{"formula": "NaBa₃NbO₆", "sg": "R3̄c", "xc": "HSE06", "calculated width of the largest electronic gap close to EF [eV]": 4.654, "calculated HOMO-LUMO gap [eV]": 4.654}
{"formula": "LiScRhSb", "sg": "F-43m", "case": "neutral Sb vacancy, 64-atom cell", "xc": "N12-SX", "calculated width of the largest electronic gap close to EF [eV]": 0.725, "max. atomic spin moment ms [μ_B]": 0.179}
{"formula": "ZrTiGe₂O₈", "sg": "Cm", "xc": "PBEsol", "calculated width of the largest electronic gap close to EF [eV]": 2.865, "calculated HOMO-LUMO gap [eV]": 2.865}
{"formula": "MgTlF₃ fluoroperovskite", "case": "Tlᵢ× defect, 40-atom cell", "xc": "HSE06", "calculated width of the largest electronic gap close to EF [eV]": 0.688, "calculated HOMO-LUMO gap [eV]": 0.000}